* cubic ZnSm (No. 221): r2SCAN (remark: 4f moments left out) magnetic moment 0.00 μ_B/atom [experiment: saturation moment per atom 0.035 μB (CsCl type)]
* orthorhombic Al4Mg4Si3 (No. 71): r2SCAN planar-surface αs 24 %, plasmonic quality factor −ε1/ε2 at 300 nm 2.16, reflectance R at λ = 300 nm 82 %, visible light transmission (VLT) at 10 nm film thickness 18 %, 300 nm reflectivity contrast between light polarizations 14 points